Computed values

Formula  System  Theory  Remark  Result
5-layer stack of MoS2 in AbA BcB CaC AcA CaC stacking  stacking sequence read from the bottom up, capital letters denote anions  LDA  not checked against measurements  interlayer distance between the facing atomic planes of layers 1 and 2 from the bottom 2.891 Å; interlayer distance between the facing atomic planes of layers 2 and 3 from the bottom 2.893 Å; interlayer distance between the facing atomic planes of layers 3 and 4 from the bottom 2.928 Å; interlayer distance between the facing atomic planes of layers 4 and 5 from the bottom 2.926 Å
4L-WS<sub>2</sub> (AbA BcB AbA BaB)  stacking sequence read from the bottom up, capital letters denote anions  rev-vdW-DF2  not checked against measurements  interlayer distance between the facing atomic planes of layers 1 and 2 from the bottom 3.051 Å; interlayer distance between the facing atomic planes of layers 2 and 3 from the bottom 3.050 Å; interlayer distance between the facing atomic planes of layers 3 and 4 from the bottom 3.057 Å